First-principles data

We ran transition-state theory on rev-vdW-DF2//r2SCAN+rVV10 on H2O adsorbed on a full inhibitor layer of (dimethylamino)trimethylsilane (bound by SiMe3(NMe2) + H* → SiC3H9* + C2H7N; 3.4 per nm²) on a-TiO2 slab with 4.1 surface OH per nm² (1.46 nm² of surface per supercell) (remark: r2SCAN+rVV10 missed its lab check on layers' densities and losses; one patch of a glass that a learned potential made) and found that its Arrhenius activation energy for molecular desorption (250 °C) is 0.28 eV, its base-10 logarithm of the rate constant for desorption of the intact molecule in s⁻¹ at 150 °C is 11.7, its base-10 logarithm of the rate constant for desorption of the intact molecule in s⁻¹ at 250 °C is 12.4, its base-10 logarithm of the rate constant for desorption of the intact molecule in s⁻¹ at 350 °C is 12.8 and its base-10 logarithm of the rate constant for desorption of the intact molecule in s⁻¹ at 450 °C is 13.1.
We ran HSE06 on r2SCAN geometries on an O atom (bonded to 2 In and 2 Zn at 1.93 to 2.37 Å) in low-density a-InGaZnO4 (ρ = 5.53 g/cm³) (quenched structure 5, no defects) (remark: such values missed their lab check; a learned potential made the glass) and found that its ¹⁷O quadrupolar coupling constant C_Q is 3.19 MHz.